Computed values

## Mn2OIBr [I4mm], transition: Néel
r²SCAN fit to orders results
mean-field Néel temperature T_N from energy mapping: 510 K
Curie-Weiss temperature from energy mapping: -838 K
spin-wave bandwidth (total-energy mapping method): 57 meV
magnon velocity from energy mapping: 14.8 km s⁻¹

## LiV2O5 [Cmcm]
r²SCAN+U results
magnetic moment: 0.00 μ_B/atom

## AgBO2 [I-42d]
r²SCAN+rVV10 results
crystallographic density Dx: 6.84 g/cm^3
energy above the convex hull of competing phases: 109 meV/atom
cohesive energy Ec: 5.39 eV/atom

## iron chromium chloride FeCrCl4 [P21212]
r²SCAN+U+rVV10 results
largest atomic magnetic moment: 3.57 μB
saturation magnetization: 0.00 T
energy of the lowest non-ferromagnetic order relative to the ferromagnetic state: -28 meV per magnetic atom